Calculated properties

Formula & Case & Theory & Remark & Base-10 logarithm of the per-site net rate in s⁻¹ at 150 °C, assuming no competing reactions & Base-10 logarithm of the per-site net rate in s⁻¹ at 250 °C, assuming no competing reactions & Base-10 logarithm of the per-site net rate in s⁻¹ at 350 °C, assuming no competing reactions \\
\hline
non-crystalline SiO₂ with 4.1 surface OH groups per square nanometer & reaction O-H* + Ru(dmbd)(CO)3 → O-Ru(CO)3(dmbd·H)* (Ru(dmbd)(CO)3 = tricarbonyl(2,3-dimethylbutadiene)ruthenium) at a full inhibitor layer of trimethoxy(propyl)silane (bound by Si(nPr)(OMe)3 + H* → SiC5H13O2* + CH4O; 2.8 per nm²), less one molecule per cell,, supercell area 1.45 nm², p_gas = 10 Pa & transition-state theory on HSE06-D3(BJ)//r2SCAN+rVV10 & not checked against measurements; an unconfirmed saddle; one patch of a glass that a learned potential made; the product can fall back, so it assumes a further step that takes 1 s; the slab has a lower form; with estimated vibrations & -21.7 & -20.7 & -20.0 \\
amorphous Si3N4 with 4.3 NH2 and 4.3 NH per nm² & reaction [C2H3O2]* + Hf(MeCp)2Me(OMe) → Me* + [C2H3O2]Hf(MeCp)2(OMe) (Hf(MeCp)2Me(OMe) = methoxo(methyl)bis(methylcyclopentadienyl)hafnium) at a full inhibitor layer of acetic acid (bound by AcOH + NH2* → C2H3O2* + NH3; 4.3 per nm²), 1.16 nm² cell, gas at 10 Pa & transition-state theory on rev-vdW-DF2//r2SCAN+rVV10 & not checked against measurements; an unconfirmed saddle; its edge-sharing tetrahedra may be unusually reactive; one patch of a glass that a learned potential made; the separated products may be too high; the slab has a lower form; with estimated vibrations & -32.0 & -26.8 & -23.3 \\
bare W(110) slab & reaction HfCl4 → HfCl3* + Cl* at a full inhibitor layer of 1,3-diisopropylimidazol-2-ylidene (bound by IiPr → C9H15N2* + ½ H2; 1.3 per nm²), supercell area 1.48 nm², p_gas = 10 Pa & transition-state theory on rev-vdW-DF2//r2SCAN+rVV10 & not checked against measurements; the product can fall back, so it assumes a further step that takes 1 s; with estimated vibrations & 2.3 & 1.9 & 1.7 \\
amorphous HfO2 with 6.7 OH per nm² & reaction O-[C5H13O2Si]* + Hf(OtBu)4 → O-Hf(OtBu)3* + [C5H13O2Si]OtBu* (Hf(OtBu)4 = tetrakis(tert-butoxo)hafnium) at a full inhibitor layer of trimethoxy(propyl)silane (bound by Si(nPr)(OMe)3 + H* → SiC5H13O2* + CH4O; 2.5 per nm²), less one molecule per cell,, 1.19 nm² cell, gas at 10 Pa & transition-state theory on HSE06-D3(BJ)//r2SCAN+rVV10 & not checked against measurements; an unconfirmed saddle; crowded by its periodic images; one patch of a glass that a learned potential made; the product can fall back, so it assumes a further step that takes 1 s; with estimated vibrations & -27.6 & -26.4 & -25.6 \\
non-crystalline Al₂O₃ with 7.2 surface OH groups per square nanometer & reaction O-H* + Hf(NMe2)4 → O-Hf(NMe2)3* + HNMe2 (Hf(NMe2)4 = tetrakis(dimethylamido)hafnium) at a full inhibitor layer of aniline (bound by aniline + OH* → C6H6N* + H2O; 4.5 per nm²), supercell area 1.11 nm², p_gas = 10 Pa & transition-state theory on optB88-vdW//r2SCAN+rVV10 & not checked against measurements; from a constrained structure, not a true saddle; one patch of a glass that a learned potential made; the final products' energy is unknown; the slab has a lower form; with estimated vibrations & -119.1 & -97.4 & -82.6 \\
bare Mo(110) slab & reaction Mo(CO)6 → Mo(CO)5* + CO* at a full inhibitor layer of butanal (bound by butanal → C4H7O* + ½ H2; 5.9 per nm²), supercell area 1.54 nm², p_gas = 10 Pa & transition-state theory on optB88-vdW//r2SCAN+rVV10 & not checked against measurements; from a constrained structure, not a true saddle; the final products' energy is unknown; with estimated vibrations & -54.1 & -44.4 & -37.8 \\
clean (100) surface of TiN & reaction RuCp2 → C10H9Ru* + H* (by C-H scission, on the surface's metal atoms; RuCp2 = bis(cyclopentadienyl)ruthenium) at a full inhibitor layer of ethanol (bound by EtOH → C2H5O* + ½ H2; 6.7 per nm²), supercell area 1.78 nm², p_gas = 10 Pa & transition-state theory on r2SCAN+rVV10 & not checked against measurements; from a constrained structure, not a true saddle; the final products' energy is unknown; with estimated vibrations & -29.0 & -23.4 & -19.5 \\
bare Ru(0001) & reaction [C5H8N]* + Ru(EtCp)2 → EtCp* + [C5H8N]Ru(EtCp)* (Ru(EtCp)2 = bis(ethylcyclopentadienyl)ruthenium) at a full inhibitor layer of pentanenitrile (bound by BuCN → C5H8N* + ½ H2; 2.5 per nm²), 1.57 nm² cell, gas at 10 Pa & transition-state theory on optB88-vdW//r2SCAN+rVV10 & not checked against measurements; from a constrained structure, not a true saddle; the final products' energy is unknown; with estimated vibrations & -35.6 & -29.1 & -24.7 \\
hydroxylated monoclinic ZrO2(-111), with 4.5 bridging OH per nm² & reaction [C6H5N]H* + Ru(EtCp)2 → [C6H5N]Ru(EtCp)* + EtCpH (Ru(EtCp)2 = bis(ethylcyclopentadienyl)ruthenium) at a full inhibitor layer of aniline (bound by aniline + OH* → C6H6N* + H2O; 2.3 per nm²), less one molecule per cell,, 1.33 nm² cell, gas at 10 Pa & transition-state theory on r2SCAN+rVV10 & not checked against measurements; with estimated vibrations & -23.1 & -19.0 & -16.2 \\
amorphous WO₃ with an OH density of 4.1 nm⁻², as a model of native W oxide & reaction Ru(tmm)(CO)3 → Ru(tmm)(CO)2* + CO (Ru(tmm)(CO)3 = tricarbonyl(trimethylenemethane)ruthenium) at a full inhibitor layer of butylphosphonic acid (bound by BuPO3H2 + OH* → PC4H10O3* + H2O; 1.4 per nm²), supercell area 1.46 nm², p_gas = 10 Pa & transition-state theory on rev-vdW-DF2//r2SCAN+rVV10 & not checked against measurements; an unconfirmed saddle; one patch of a glass that a learned potential made; with estimated vibrations & -14.9 & -12.2 & -10.3 \\
bare Cu(111) slab & reaction Ru(tmm)(CO)3 → Ru(CO)3* + tmm* (Ru(tmm)(CO)3 = tricarbonyl(trimethylenemethane)ruthenium) at a full inhibitor layer of butylamine (bound by BuNH2 → C4H10N* + ½ H2; 6.1 per nm²), supercell area 1.48 nm², p_gas = 10 Pa & transition-state theory on r2SCAN+rVV10 & not checked against measurements; a surface atom is drawn up, over an unknown barrier; from a constrained structure, not a true saddle; its electronic state is in doubt; the final products' energy is unknown; with estimated vibrations & -38.7 & -31.4 & -26.4 \\